Simulation summary

Task: estimate the rev-vdW-DF2 result for H-doped stepped Rh(211) (one dopant atom on the Rh site 4.5 Å below the surface) (H at the side of the vacancy, vacancy formation included).
Answer: signed vertical distance of H above the clean slab's top atoms -5.13 Å, off-center displacement of H 1.21 Å, shortest d(H–Rh) 1.81 Å, net Bader charge of H -0.06 e and max. host atom displacement 0.08 Å

Task: estimate the r2SCAN meta-GGA result for the Ti-H pair (Ti on Ir's site and interstitial H) in Ir (Fm-3m) (108-site supercell, 2.04 Å apart, sharing 4 host neighbours, H beside 5 Ir) (remark: not checked against measurements).
Answer: binding energy E_b (positive values indicate an attractive interaction) 0.164 eV

Q: What does optB88-vdW on rev-vdW-DF2 geometries give for an ordered monolayer of the sulfonic acid C18H38O3S (R-SO3H → RSO3* + ½ H2, R = octadecyl) on Ag(111) (clean surface) (3.97 molecules/nm², 2 per cell) (remark: this kind of calculation missed its lab check; such changes were mostly too negative; noisy by about 0.05 eV)?
A: The ΔΦ is -1.00 eV.

Q: What does RPBE//r2SCAN+rVV10 give for the reaction O-V(NMe2)3* → O-V(NMe2)(NMeCH2)* + HNMe2 (hydrogen transfer between ligands; following O-H* + V(NMe2)4 → O-V(NMe2)3* + HNMe2; the grafted V is bonded to one O of the surface) on hydroxylated α-cristobalite SiO2(101) with 4.9 single silanols per nm² (surface cell area 1.63 nm²) (remark: not checked against measurements; the reference surface isn't in its lowest form)?
A: The activation energy from the start of the reaction path is 1.77 eV, the E_b,rev referenced to the adsorbed products is 0.76 eV and the energetic span δE, max(E_j − E_i) with state j after state i, desorption included is 1.77 eV.

Q: What does r2SCAN ΔSCF give for an O atom (neighbours In at 2.00 Å (which has 4 O), In at 2.12 Å (6 O), In at 2.16 Å (6 O); 2.0 Å from the defect) at an O vacancy (charge +2; the missing O was bonded to 3 In and 1 Zn; nearest metals In at 2.0 Å, Zn at 2.4 Å, In at 2.5 Å, In at 2.6 Å and Zn at 3.2 Å) in amorphous In-Zn-O with In:Zn = 2:1 (remark: not checked against measurements; a learned potential made the glass; without the cell's charged background, about 0.2 eV higher per unit of positive charge)?
A: The O 1s BE shift vs. mean O BE of the defect-free film is 0.23 eV.

Task: estimate the DFT-LDA result for a 6-layer stack of BN in Ab Bc Ca Bc Ab Bc stacking (site order: bottom to top, uppercase = anion) (remark: not checked against measurements).
Answer: van der Waals gap between the facing atomic planes of layers 1 and 2 from the bottom 3.228 Å, van der Waals gap between the facing atomic planes of layers 2 and 3 from the bottom 3.232 Å, van der Waals gap between the facing atomic planes of layers 3 and 4 from the bottom 3.232 Å, van der Waals gap between the facing atomic planes of layers 4 and 5 from the bottom 3.229 Å and van der Waals gap between the facing atomic planes of layers 5 and 6 from the bottom 3.224 Å

Task: estimate the BEEF-vdW on rev-vdW-DF2 geometries result for an ordered monolayer of the sulfonic acid C4H10O3S (R-SO3H → RSO3* + H*, R = butyl, H* on a surface anion) on clean rutile TiO2 (110) surface (2.61 molecules/nm², 1 per cell) (remark: this kind of calculation missed its lab check; sensitive to the slab's thickness; such changes were mostly too negative).
Answer: vacuum level shift ΔE_vac on coating, excluding band bending -1.30 eV

Q: What does PBEsol ΔSCF on HSE06 geometries give for an O atom (bonded to 3 Al at 1.75 to 1.88 Å; 4.2 Å from the defect's centre; 5.3 Å into the amorphous Al2O3 from the other interface) at interstitial H (charge +1; 5.1 Å into the amorphous Al2O3 from the interface) in a stack of bilayer of a-Al2O3 on top of a-SiO2 (remark: atoms' shifts narrowly missed their lab check; one small model of the interface; includes a wider rearrangement of the stack)?
A: The E_B(O 1s, with defect) − E_B(O 1s, same atom without defect) is 0.38 eV, the ΔE_B^initial(O 1s) vs. the same atom without the defect is 0.36 eV and the screening part of the defect-induced O 1s core-level shift (same atom, with vs. without the defect) is 0.02 eV.

Task: estimate the r2SCAN+rVV10 on r2SCAN geometries result for an additional cobalt atom in the amorphous Ge2As3Se5 matrix (charge state 0, averaged over cells) (remark: not checked against measurements; a learned potential made the glass; the guest binds to a flaw of the glass in some cells; charge or spin leaves the guest in some cells; an electronic state is unsure; a lower path may be missing).
Answer: overall barrier to travel 10 Å from the most stable position 1.23 eV

Q: What does RPBE on rescaled r2SCAN geometries give for B trapped at a vacancy in tantalum (Im-3m) (boron with 9 Ta in its first coordination shell) (remark: not checked against measurements)?
A: The interstitial B–vacancy binding energy without zero-point correction (positive = attractive) is 1.03 eV and the trapping energy of interstitial boron at the vacancy (positive if trapping is favourable, including r2SCAN zero-point energy) is 1.11 eV.

Q: What does rev-vdW-DF2 give for CH2CH2I on PF3-precovered Ru(0001) (2.9 PF3/nm²) (1.02 nm² surface supercell) (remark: an adsorbed state may be short-lived)?
A: The nearest surface Ru distance from adsorbate C is 2.17 Å, the nearest surface Ru distance from adsorbate H is 1.96 Å, the nearest surface Ru distance from adsorbate I is 2.69 Å, the longest intra-adsorbate C-H bond length is 1.15 Å, the C-C bond length of the adsorbed species is 1.50 Å and the intramolecular C–I bond length of the adsorbed species is 2.33 Å.

Q: What does ωB97M-V//ωB97X-D3(BJ) give for the gas-phase silylation W(CH3)6 + SiH4 → W(SiH3)(CH3)5 + CH4?
A: The Eckart transmission coefficient for the highest-energy transition state at 100 °C is 1.4, the Eckart transmission coefficient for the highest-energy transition state at 200 °C is 1.3, the Eckart transmission coefficient for the highest-energy transition state at 300 °C is 1.2 and the Eckart transmission coefficient for the highest-energy transition state at 400 °C is 1.1.

Task: estimate the r2SCAN meta-GGA result for CaF2 (Fm-3m) (fluorite-type structure, in shear on (001) along [100], other stresses relaxed) (remark: on a k-mesh that may miss the band edges; past the first instability in r2SCAN).
Answer: calculated E_g at 21% strain in shear 7.89 eV

Task: estimate the r2SCAN meta-GGA result for an Nb atom occupying an W site in amorphous WSi2 (mean across local environments, one per site) (remark: a learned potential made the glass).
Answer: net Bader charge of Nb 0.91 e, V_B(Nb) 13.4 Å3, magnetic moment on Nb 0 Bohr magnetons and nearest-neighbor distance of Nb 2.51 Å

Q: What does r2SCAN+rVV10 + transition-state theory with a kT/h prefactor give for a regular Hf-O bond near the interface of orthorhombic Hf0.5Zr0.5O2(100) on amorphous Al2O3 (0.0 Å into the amorphous Al2O3 from interface 1, total charge 0, reaction: among the atoms of Hf-O + H2O, a step that breaks Al-O, Al-O, Al-O and O-H and forms Zr-O, Hf-O, Al-O, Al-O, Al-O and O-H) (remark: one path at one site in one model; a more direct path may be much lower; not checked against measurements)?
A: The log10 of the forward rate constant (s⁻¹) from the ZPE-corrected barrier at 125 °C is -1.7, the log10 of the forward rate constant (s⁻¹) from the ZPE-corrected barrier at 400 °C is 4.5, the base-10 logarithm of the reverse rate constant (s⁻¹) including zero-point energy at 125 °C is -0.7 and the base-10 logarithm of the reverse rate constant (s⁻¹) including zero-point energy at 400 °C is 5.1.

Task: estimate the HSE06 hybrid DFT result for a Rh dopant on a Sn site (Rh_Sn) in rutile tin dioxide (charge 0, spin 1/2, about D2h symmetry, nucleus: Sn with 6 O at 2.06 to 2.07 Å, 3.7 Å from the atom with the most spin, mean of 4 alike) (remark: the isotropic part lacks core polarization).
Answer: smallest-magnitude ¹¹⁹Sn A-tensor principal component 4.86 MHz, A(¹¹⁹Sn) principal value (middle in magnitude) 5.31 MHz and largest-magnitude ¹¹⁹Sn A-tensor principal component 6.19 MHz